Computed values

1. amorphous In-Ga-Zn oxide (In:Ga:Zn = 1:2:1), Ga atom (neighbours O at 1.81, 1.82 and 1.90 Å; H at 1.61 Å; nearest metal Zn at 2.77 Å; 1.61 Å from the defect) at an O vacancy holding one H (charge +1; as H on metal; the missing O was bonded to 1 In, 2 Ga and 1 Zn; nearest metals Ga at 1.8 Å, Ga at 2.1 Å, In at 2.2 Å, Zn at 2.4 Å and Zn at 3.6 Å): LAK on r2SCAN geometries (remark: such values missed their lab check; a learned potential made the glass) C_Q(⁷¹Ga) -24.5 MHz, quadrupole asymmetry parameter η 0.77
2. bare W(110), reaction [C5H13O2Si]* + Mo(CO)6 → [C5H13O2Si]Mo(CO)5* + CO at a full inhibitor layer of trimethoxy(propyl)silane (bound by Si(nPr)(OMe)3 → SiC5H13O2* + CH2O* + ½ H2; 2.0 per nm²), 1.48 nm² cell, gas at 10 Pa: transition-state theory on rev-vdW-DF2//r2SCAN+rVV10 (remark: not checked against measurements; an unconfirmed saddle; the separated products may be too high; with estimated vibrations) log10 of the net rate per site in s⁻¹ at 150 °C, ignoring competing reactions -16.4, log10 of the net rate per site in s⁻¹ at 250 °C, ignoring competing reactions -13.8, log10 of the net rate per site in s⁻¹ at 350 °C, ignoring competing reactions -11.9
3. AlRh in No. 221, Al-rich by 0.2 at.%: r2SCAN + dilute-defect thermodynamics (remark: this method missed its lab check on diffusion in compounds) Q_eff (E_f + Em) for diffusion via Al vacancies at 300 °C 3.89 eV, Q_eff (E_f + Em) for diffusion via Rh vacancies at 300 °C 3.57 eV, total effective activation energy Q for diffusion by the Al antisite/vacancy defect pair at 300 °C, sum of formation and migration terms 4.86 eV, total effective activation energy Q for diffusion by the Rh antisite/vacancy defect pair at 300 °C, sum of formation and migration terms 8.19 eV, effective diffusion activation energy at 300 °C, divacancy mechanism, including formation and migration terms 3.98 eV, effective activation energy for diffusion via the Rh interstitial at 300 °C (formation + migration) 8.71 eV
4. MgO in Fm-3m, As on Mg's site: hybrid DFT (HSE06) distance between As and its nearest neighbor O in the -1 charge state 2.07 Å, As dopant offset from the lattice site at q = -1 0.63 Å, distance between As and its nearest neighbor O in the -2 charge state 2.03 Å, As dopant offset from the lattice site at q = -2 0.75 Å, distance between As and its nearest neighbor O in the -3 charge state 1.90 Å, As dopant offset from the lattice site at q = -3 1.05 Å